Calculated properties

compound; system; theory; remark; O transfer energy from the film into the electrode [eV]
a shorted capacitor of polar (Pca21) Hf0.5Zr0.5O2 (001) between Co-ended CoSi2(001) electrodes; 8 cation planes thick, ordered alloy, fluorite-type CoSi2 strained to fit the film, abrupt single-domain model, polarization counted from cubic fluorite, polarized from bottom to top, with one O moved from the film's outermost layer into the electrode at the top interface, one per 53 Å², neutral cell; RPBE on r²SCAN+rVV10 geometries; "not checked against measurements; the electrode is strained by up to 5.1%; an unfinished lab check has two electrodes in the wrong order"; 3.26
a shorted capacitor of polar (Pca21) Hf0.5Zr0.5O2 (001) between RuAl(110) electrodes; 8 cation planes thick, ordered alloy, CsCl-type RuAl strained to fit the film, abrupt single-domain model, polarization counted from cubic fluorite, polarized from bottom to top, with one O moved from the film's outermost layer into the electrode at the bottom interface, one per 79 Å², neutral cell; PBEsol on r²SCAN+rVV10 geometries; "not checked against measurements; an unfinished lab check has two electrodes in the wrong order"; 2.37
zero-bias MIM junction of FE Hf0.5Zr0.5O2(001) (Pca2_1) with W(110) on both sides; 8 cation planes thick, ordered alloy, bcc W strained to fit the film, abrupt single-domain model, polarization counted from cubic fluorite, polarized from bottom to top, with one O moved from the film's outermost layer into the electrode at the bottom interface, one per 79 Å², neutral cell; PBEsol on r²SCAN+rVV10 geometries; "not checked against measurements; the moved atom left the layer that it was put in; an unfinished lab check has two electrodes in the wrong order"; 3.38